According to PBEsol, substitutional Zn on the Ga site in Sn3GaLa4 (space group Pmm2, orthorhombic) (1 in 4) has a density of electronic states g(E) within roughly 0.4 eV on either side of the Fermi level of 0.894 states/eV per atom.

At the r2SCAN level, Sb substituting for Ta in Ba3LaTa2O9 (space group P-3m1) (1 in 6) (remark: doubtful: the average over energy may be far from the value at the Fermi level itself, and can even change the other way) shows a density of electronic states g(E) within roughly 0.4 eV on either side of the Fermi level of 0.153 states/eV per atom.

According to r2SCAN+rVV10, Zn substituting for Ni (site 3 of 5) in Ni12Sn3Bi (space group P4/mmm) (2.08% Zn) has a density of electronic states g(E) within roughly 0.4 eV on either side of the Fermi level of 0.594 states/eV per atom.

According to PBEsol, a neutral P vacancy (next to 1 Nb and 5 Ta) in Ta3NbP4 (space group Imm2) (32-atom cell) has a density of electronic states g(E) within roughly 0.4 eV on either side of the Fermi level of 0.291 states/eV per atom.

According to r2SCAN+rVV10, a neutral Zr vacancy in CuMoZr2 (space group Fm-3m, cubic) (32-atom cell) has a density of electronic states g(E) within roughly 0.4 eV on either side of the Fermi level of 0.710 states/eV per atom.

According to PBEsol, substitutional Ge on the As site in ZrHfAs2S2 (space group C2, monoclinic) (1 in 10) has a density of electronic states g(E) within roughly 0.4 eV on either side of the Fermi level of 0.203 states/eV per atom.

According to PBEsol, a neutral Ge vacancy (site 1 of 2) in Ru2LaBaGe2 (space group P4mm, tetragonal) (24-atom cell) (remark: doubtful: the average over energy may be far from the value at the Fermi level itself, and can even change the other way) has a density of electronic states g(E) within roughly 0.4 eV on either side of the Fermi level of 0.675 states/eV per atom.

At the r2SCAN+rVV10 level, Rh substituting for Co in Heusler TiCo2Al (space group Fm-3m) (1 in 16) shows a density of electronic states g(E) within roughly 0.4 eV on either side of the Fermi level of 0.341 states/eV per atom, a total spin moment per cell of 8.001 μB and a maximum spin magnetic moment on a single atom of 0.940 μB.

According to TM, rock-salt HfC (space group Fm-3m, cubic) has a density of electronic states g(E) within roughly 0.4 eV on either side of the Fermi level of 0.147 states/eV per atom.

According to r2SCAN, Al6NiCu3Co2 (space group Pm, monoclinic) has a density of electronic states g(E) within roughly 0.4 eV on either side of the Fermi level of 0.361 states/eV per atom and an excess enthalpy over a mechanical mixture of P2/m Co5NiAl6 and P2/m Cu5NiAl6 of -20.54 meV per atom.

At the HSEsol level, a neutral vanadium-on-Ti antisite defect (4-fold site) in VTi2C2 (space group C2/m, monoclinic) (30-atom cell) shows a density of electronic states g(E) within roughly 0.4 eV on either side of the Fermi level of 0.400 states/eV per atom.

At the r2SCAN level, AlSnBa2 (space group Cm, monoclinic) shows a density of electronic states g(E) within roughly 0.4 eV on either side of the Fermi level of 0.646 states/eV per atom.

According to MS1, a neutral Si-on-Fe antisite in CaFe2SiP (space group I4mm) (25-atom cell) has a density of electronic states g(E) within roughly 0.4 eV on either side of the Fermi level of 0.639 states/eV per atom.

According to HISS, a neutral Ag vacancy (next to 5 Ag and 7 Pt) in AgPt2 (space group P3, trigonal) (36-atom cell) has a density of electronic states g(E) within roughly 0.4 eV on either side of the Fermi level of 0.504 states/eV per atom.

At the BLYP level, substitutional Co on the Pt site in PtPdGe (space group I-4m2, tetragonal) (25% Co) shows a density of electronic states g(E) within roughly 0.4 eV on either side of the Fermi level of 0.399 states/eV per atom.

According to optB86b-vdW, substitutional Mg on the Zn site in ZnFe4Ti (space group F-43m, cubic) (1 in 4) (remark: doubtful) has a density of electronic states g(E) within roughly 0.4 eV on either side of the Fermi level of 0.879 states/eV per atom, a spin polarization P close to the Fermi level of -6.27 %, a total spin moment per cell of 23.46 μB and a maximum spin magnetic moment on a single atom of 1.733 μB.

At the BEEF-vdW level, substitutional Pb on the Pd site in PdBa6N (space group C2/m, monoclinic) (16.7% Pb) shows a density of electronic states g(E) within roughly 0.4 eV on either side of the Fermi level of 1.071 states/eV per atom.

According to MS0, NiSi (space group Pmmn, orthorhombic) has a density of electronic states g(E) within roughly 0.4 eV on either side of the Fermi level of 0.257 states/eV per atom.

According to rVV10, I substituting for Se in Sb3Se2 (space group R-3m) (1 in 14) has a density of electronic states g(E) within roughly 0.4 eV on either side of the Fermi level of 0.524 states/eV per atom.

At the r2SCAN+rVV10 level, MoWTi2Se8 (space group Imm2, orthorhombic) shows a density of electronic states g(E) within roughly 0.4 eV on either side of the Fermi level of 0.267 states/eV per atom.

According to HISS, a neutral Cu interstitial in ScCu6O8 (space group Fm-3m) (60-atom cell) has a density of electronic states g(E) within roughly 0.4 eV on either side of the Fermi level of 0.324 states/eV per atom.

According to r2SCAN+SOC, Sn substituting for Nb (site 1 of 4) in TaNbN2 (space group P3m1) (25% Sn) has a density of electronic states g(E) within roughly 0.4 eV on either side of the Fermi level of 0.329 states/eV per atom.

According to PBEsol, Ru substituting for Ir in Mn2IrCo2PtAl2 (space group P-4m2) (1 in 4) has a density of electronic states g(E) within roughly 0.4 eV on either side of the Fermi level of 0.444 states/eV per atom, a spin polarization P close to the Fermi level of 72.31 %, a total spin moment per cell of 35.03 μB and a maximum spin magnetic moment on a single atom of 3.163 μB.

According to SG4, substitutional Al on the Mg site (13-fold site) in CuPd2Mg5 (space group Pbam, orthorhombic) (1 in 20) has a density of electronic states g(E) within roughly 0.4 eV on either side of the Fermi level of 0.339 states/eV per atom.

At the r2SCAN+rVV10 level, substitutional Ag on the Rh site in Cu2Rh (space group P-3m1, trigonal) (1 in 9) shows a density of electronic states g(E) within roughly 0.4 eV on either side of the Fermi level of 0.660 states/eV per atom.

According to r2SCAN+SOC, a neutral As vacancy (site 1 of 2) in Y4As3Sb (space group Cmmm) (32-atom cell) has a density of electronic states g(E) within roughly 0.4 eV on either side of the Fermi level of 0.163 states/eV per atom.

According to SG4, a neutral Si-on-Te antisite (site 2 of 2) in Y6SiTe3S2 (space group C2/m) (36-atom cell) has a density of electronic states g(E) within roughly 0.4 eV on either side of the Fermi level of 0.365 states/eV per atom.

At the AM05 level, GaIr2Sr2Si (space group P4mm, tetragonal) shows a density of electronic states g(E) within roughly 0.4 eV on either side of the Fermi level of 0.482 states/eV per atom.

At the PBEsol level, a neutral Ge interstitial in La8GeSe4S3 (space group R-3m) (32-atom cell) shows a density of electronic states g(E) within roughly 0.4 eV on either side of the Fermi level of 0.480 states/eV per atom.

At the HSE06 level, Ni3Mg2B (space group R-3m, rhombohedral) shows a density of electronic states g(E) within roughly 0.4 eV on either side of the Fermi level of 0.306 states/eV per atom.

At the HSE06 level, D024 TiPt3 (space group P63/mmc) shows a density of electronic states g(E) within roughly 0.4 eV on either side of the Fermi level of 0.249 states/eV per atom.

According to HSE06, CaRu2Zn2B (space group P4/mmm) has a density of electronic states g(E) within roughly 0.4 eV on either side of the Fermi level of 0.399 states/eV per atom.